Computed values

When Yb2O2S (space group P-3m1) (at 3 GPa) is calculated with PBEsol (remark: 4f levels left out), the directionally averaged hole effective mass (harmonic mean) is 0.865 mₑ, the G_Hill is 81.47 GPa, the Young's modulus (Voigt–Reuss–Hill average) is 207.7 GPa, the single-crystal elastic constant C11 is 255.8 GPa and the single-crystal elastic constant C12 is 119.0 GPa.
When Ag2C2N2SeS (space group Pm, no. 6) is calculated with HLE16, the directionally averaged hole effective mass (harmonic mean) is 0.963 mₑ.
When hexagonal beryllium nitride ((0001) biaxial strain, ε = +3%) is calculated with rSCAN, the directionally averaged hole effective mass (harmonic mean) is 0.767 mₑ, the strain energy is 20.63 meV/atom and the mean in-plane stress (negative in compression) is 15.69 GPa.
When Sn2CaS3 (space group I4/mmm, no. 139) is calculated with LDA (remark: doubtful: the gap is so narrow that the bands may be inverted), the directionally averaged hole effective mass (harmonic mean) is 0.079 mₑ.